Computed values

Crystal  Functional  Remark  Intrinsic activation energy of the surface step, from the adsorbed reactant [eV]
CCHCC* dissociation into CHCC* and C* on Ru(0001)  optB88-vdW//rev-vdW-DF2  the same calculation in rev-vdW-DF2 missed its lab check  1.08
CH2CH(CH)O(ads) → CH2CH(C)O(ads) + H(ads) on the Mo(111) surface  RPBE//rev-vdW-DF2  -  0.38